rhombohedral LaAuCuGa (space group R3m), lattice fixed to that of LaNiCuGa by vdW-DF2 -> calculated band-gap energy 0.0 eV
AgAl2S3I (space group Cm) by LDA -> calculated band-gap energy 1.6 eV
hexagonal Zr$_{4}$InO$_{2}$Se (space group P$\bar{6}$m2) by HSE06 -> calculated band-gap energy 0.0 eV
trigonal ordered Sn$_{0.25}$Ge$_{0.75}$Pb$_{2}$ (space group P3m1) by HSE06 -> calculated band-gap energy 0.0 eV
KPN2 (space group Fd-3m), on the lattice of RbPN2 by MN12-SX -> calculated band-gap energy 3.6 eV
MgCd2Zn2O5 (space group R3m) by HSE06 -> calculated band-gap energy 1.8 eV
CaFeO2 (space group C2/m) by LDA -> calculated band-gap energy 0.0 eV
tetragonal LaAgSi (space group I4$_{1}$md), under biaxial strain of +2.4% in the (001) plane by r²SCAN+SOC -> calculated band-gap energy 0.0 eV
SrScAg5 (space group I-4m2) by HSE06 -> calculated band-gap energy 0.0 eV
monoclinic ordered ZrTe$_{0.75}$S$_{0.25}$ (space group Pm) by HSE06 -> calculated band-gap energy 0.0 eV
rhombohedral InLaTe$_{2}$ (space group R3m) by HSE06 -> calculated band-gap energy 0.9 eV
Li3ReO4 (space group I-42m), at 5 GPa by HSE06 -> calculated band-gap energy 2.0 eV
monoclinic BeCdSn$_{2}$SbAs$_{3}$ (space group Cm), -3.6% (001) biaxial strain, out-of-plane dimension fixed by HISS -> calculated band-gap energy 0.6 eV
wurtzite aluminum nitride, sheared by +2.25% between the [0001] and [1$\bar{1}$00] axes by PBEsol -> calculated band-gap energy 4.1 eV; vs expt.: unstrained AlN (wurtzite, P63mc): band gap 6.2 eV (300 K, direct)
orthorhombic ordered Sc$_{0.25}$Al$_{0.75}$N (space group Amm2) by HSE06 -> calculated band-gap energy 4.2 eV
Si2GeSn (space group Cm) by sX-LDA -> calculated band-gap energy 0.0 eV
TiAl3-type VPt$_{3}$, +1.5% uniaxial strain parallel to [110] by HSEsol -> calculated band-gap energy 0.0 eV
Li2BaSnO4 (space group I-42m) by MGGAC -> calculated band-gap energy 3.7 eV
orthorhombic ordered Sn$_{0.25}$Ge$_{0.75}$O$_{2}$ (space group Immm) by r2SCAN -> calculated band-gap energy 2.1 eV
tetragonal Ba$_{2}$O (space group P4/nmm) by PBEsol -> calculated band-gap energy 0.0 eV
cubic niobium stannide, uniaxial ε_[111] = +2%, ε$_{⊥}$ = 0 by HSE06 -> calculated band-gap energy 0.0 eV; vs expt.: unstrained Nb3Sn (A15, Pm-3n): band gap 0 eV (a metal, no gap)
tetragonal tungsten digermanide (space group I4/mmm), under biaxial strain of -2% in the (001) plane by HSE06 -> calculated band-gap energy 0.0 eV
HfZrPt4Ni2 (space group I4/mmm) by WC -> calculated band-gap energy 0.0 eV
orthorhombic CsLi$_{2}$Sb (space group Pmmn) by HSE06 -> calculated band-gap energy 1.5 eV